Computed values

Q: What does GGA-PBEsol give for tetragonal HfZr₂Al (I4/mmm, tetragonal)?
A: The ⟨ρλ⟩ (orientational average) is 12.43 10⁻¹⁶ Ω m², the resistivity–mean free path product in the basal plane is 10.16 10⁻¹⁶ Ω m², the ρλ along the c-axis is 22.41 10⁻¹⁶ Ω m², the ν_VRH is 0.281, the aggregate compressional wave velocity V_P is 4.763 km/s and the polycrystalline transverse sound velocity is 2.628 km/s.

Q: What does rev-vdW-DF2 give for triclinic SnHfSiGeO₇ (P1, triclinic) (-3.6% uniaxial deformation along [001])?
A: The strain-induced change in total energy is 5.027 meV atom⁻¹ and the uniaxial normal stress (compression negative) is -3.223 GPa.

Q: What does HISS give for cubic RhAuCu₄ (F4̄3m, cubic)?
A: The atomic volume is 13 Å3/atom.

Q: What does r²SCAN give for tetragonal NbRh₂Al₃ (P4/mmm, tetragonal)?
A: The DOS within ~0.2 eV of E_F is 0.361 states/eV per atom.